First-principles data

Task: estimate the r2SCAN+rVV10 result for FeF2(110) on a TaON(11-1) substrate.
Answer: interfacial work of separation 1.88 J/m2, d_min (film–substrate) 1.95 angstrom and interface dipole Δ 0.246 eV

Q: What does HSE06 with spin-orbit coupling where it matters, averaged at 300 K, over all directions give for Sr4Bi2O [I4mm]?
A: The average hole effective mass (HSE06) is 0.26 m0.

Q: What does r2SCAN+rVV10 give for Im-3m Na(110) on Cmmm Nb5B6(010)?
A: The interfacial work of separation is 1.27 J/m2, the d_min (film–substrate) is 3.32 angstrom and the work function difference (Na minus Nb5B6) is -1.12 eV.

Task: estimate the r2SCAN+rVV10 result for Mg(0001) on a TaB(111) substrate, fit 3.
Answer: interfacial work of separation 2.38 J/m2, d_min (film–substrate) 2.31 angstrom and work function difference (Mg minus TaB) -0.511 eV

Task: estimate the r2SCAN+rVV10 result for Cr2AlC(0001) on a cubic ZnS(111)A substrate (remark: this method failed a lab check: work of separation).
Answer: interfacial work of separation 1.91 J/m2

Task: estimate the r2SCAN+rVV10 result for TaB(001) on a SeO2(100) substrate.
Answer: d_min (film–substrate) 2.01 angstrom and interface dipole Δ -2.59 eV

Q: What does r2SCAN+rVV10 with HSE06 band edges give for P-3m1 TiTe2(0001) on F-43m YPtSb(110) (remark: this method failed a lab check: a barrier's change between two metals on one substrate)?
A: The Schottky barrier height for electrons is 0.754 eV and the Schottky barrier height for holes is -0.112 eV.

Task: estimate the DFT-r2SCAN result for a film of Ru on CdSe(10-10).
Answer: interfacial energy σ 1.53 J/m2